TiSi2C3 (P3m1)
functional: DFT (PBEsol)
bulk modulus B_0: 199 GPa